DFT results

scalar-relativistic r2SCAN run on neutral F atom interacting with a neutral Cd atom in vacuum, lowest-energy spin-unrestricted solution found finished: excess of α over β electrons at an interatomic distance of 0.2 Å = 1, excess of α over β electrons at an interatomic distance of 0.25 Å = 3, excess of α over β electrons at an interatomic distance of 0.3 Å = 3, excess of α over β electrons at an interatomic distance of 0.35 Å = 1, excess of α over β electrons at an interatomic distance of 0.4 Å = 1, excess of α over β electrons at an interatomic distance of 0.45 Å = 1